Computed values

Compound; Symmetry; System; Functional; d_min(Ba–Sb), q = 0 [Å]; Ba displacement from the ideal lattice site, charge state 0 [Å]; d_min(Ba–Sb), q = -1 [Å]; Ba displacement from the ideal lattice site, charge state -1 [Å]
GaAlSb2; No. 115; substitutional Ba impurity at the Ga site (Ba_Ga), an ordered alloy; DD-RSH-CAM; 3.20; 1.17; 3.18; 1.30